crystal	system	functional	remark	energy of the initial configuration referenced to the lone neutral dangling bond, a free H2 molecule and a hole at the In0.5Ga0.5As VBM [eV]	ΔE of the transition state vs. lone neutral DB, free H2 and one hole at E_VBM(In0.5Ga0.5As) [eV]	ΔE of the final state (reference: dangling bond alone at q = 0, free H2, one hole at the In0.5Ga0.5As VBM) [eV]
threefold-coordinated Ga with a dangling bond, bonded to two As and one O, near the interface of Al2O3 on the cation-terminated In0.5Ga0.5As(001) surface	0.5 Å into the In0.5Ga0.5As from interface 1, the upper cation-terminated (001) face of In0.5Ga0.5As against Al2O3, total charge +1, reaction: Ga-H + H on an anion → bare Ga + H2	HISS	one path at one site in one model; not checked against measurements	-1.75	-0.84	-1.00